Within r²SCAN+rVV10, the reaction Ge-H* + Ta(NMe2)5 → Ge-NMe2* + TaH(NMe2)4 (ligand's swap with surface hydrogen) on Ge(100)-(2×1), with one H on each dimer atom (1.28 nm² cell) is found to have a Ge-N bond length of the newly formed bond in the product of 1.86 angstrom.